Simulation summary

B4 zinc(II) oxide
functional: r²SCAN
formation energy: -1.6 eV per atom
observed: formation enthalpy -1.803 eV/atom (powder, 298 K, inactive, BET 0.5 m2/g)

Ta6BeGe2 in P-62m
functional: GGA-PBEsol
formation energy: -0.3 eV per atom